Computed values

Crystal  System  Theory  N-Al distance at the transition state (a bond that the reaction forms) [Å]  N-N distance at the transition state (a bond that the reaction forms) [Å]  N-N distance at the transition state (a bond that the reaction breaks) [Å]  Lower bound on the transition state's imaginary frequency [cm-1]
clean AlN(10-10)  reaction N2H4(g) → NH2* + NH2* (dissociative adsorption; NH2 goes to the Al atom and NH2 to the N atom) at two top atoms that face each other across a trough (bare Al and bare N), 1.23 nm² cell  r²SCAN+rVV10  1.96  2.03  1.97  362